1. Al5P3As2 in I-4m2: PBEsol (remark: without LO-TO splitting) highest Γ-point phonon frequency 451 cm-1